Computed values

PbCdSe2 in P3m1 / PET-OMat-S (machine-learned potential) / lowest Γ-point phonon frequency excluding acoustic modes (imaginary reported as negative): 20.83 cm⁻¹
GaInO₄Zn in R3m / DFT-PBEsol / lowest Γ-point phonon frequency excluding acoustic modes (imaginary reported as negative): 86.48 cm⁻¹
Mg₂S₃Zn in P3̄m1 / DFT-PBE / lowest Γ-point phonon frequency excluding acoustic modes (imaginary reported as negative): 79.30 cm⁻¹ / relative permittivity ε_r (electronic contribution, averaged over directions): 6.467 / n_∞ (orientational average): 2.543 / optical birefringence (extraordinary minus ordinary): -0.041
wurtzite SiGe in P63mc, -1.5% uniaxial strain along [11-20] / Tersoff (force field) / lowest Γ-point phonon frequency excluding acoustic modes (imaginary reported as negative): 126.6 cm⁻¹